Simulation summary

[HSE06 hybrid DFT] monoclinic hafnium(IV) oxide [P2₁/c], Moᵢ defect, charge -3, spin 1/2, about C1 symmetry, nucleus: Hf with 7 O at 2.04 to 2.25 Å, 4.4 Å from the atom with the most spin (remark: hardly checked against measurements for such a metal; this charge is never the stable one; the orbital term is left out, and may be large; the isotropic part lacks core polarization): ¹⁷⁷Hf HFC principal value Aii (lowest in magnitude) = 11.0 MHz, principal component of A(¹⁷⁷Hf) with the second-largest magnitude = 11.3 MHz, ¹⁷⁷Hf A-tensor eigenvalue of largest magnitude = 13.1 MHz
[HSE06 hybrid DFT] hafnium zirconate (HfZrO₄) [Pc], Si_Hf defect, polar orthorhombic phase, Hf and Zr in alternate (001) planes, charge -1, spin 1/2, about C1 symmetry, nucleus: Hf with 7 O at 2.11 to 2.26 Å, 3.28 Å from the atom with the most spin (remark: the isotropic part lacks core polarization): ¹⁷⁷Hf HFC principal value Aii (lowest in magnitude) = 9.68 MHz, principal component of A(¹⁷⁷Hf) with the second-largest magnitude = 10.0 MHz, ¹⁷⁷Hf A-tensor eigenvalue of largest magnitude = 12.3 MHz